| Formula | Case | Functional | Remark | Result |
|---|---|---|---|---|
| Si | bismuth–carbon defect pair (Bi_Si–C_Si), charge 0, spin 1/2, about C3v symmetry | HSE06 | - | integrated spin density summed over all Bi sites 0.08 electrons; integrated spin density summed over all C sites 0.31 electrons; integrated spin density summed over all Si sites 0.61 electrons |
| Ge | bismuth–vacancy pair (E center) (Bi_Ge–V_Ge), at the measured lattice, charge -2, spin 1/2, about Cs symmetry | PBEsol on HSE06 geometries | probably depends on the cell's size; sensitive to the k-mesh | integrated spin density summed over all Bi sites 0.01 electrons; integrated spin density summed over all Ge sites 0.99 electrons |
| cassiterite (SnO₂) | bismuth at the tin position, charge 0, spin 1/2, about D2h symmetry | HSE06 | - | integrated spin density summed over all Bi sites 0.22 electrons; integrated spin density summed over all O sites 0.74 electrons; integrated spin density summed over all Sn sites 0.04 electrons |